Computed values

wurtzite GaN [P63mc], P on N's site next to interstitial F, charge 0, spin 1/2, about Cs symmetry, nucleus: Ga with 3 N at 1.94 Å and 1 P at 2.25 Å, 2.25 Å from the atom with the most spin, mean of 2 alike
functional: r2SCAN on HSE06 geometries
remark: this charge is never the stable one; the isotropic part lacks core polarization; in a test radical the isotropic part was over 25% off the all-electron value
gallium-69 contact hyperfine constant: -13.8 MHz
b(⁶⁹Ga) (axial hf term, A∥ = a + 2b): 2.66 MHz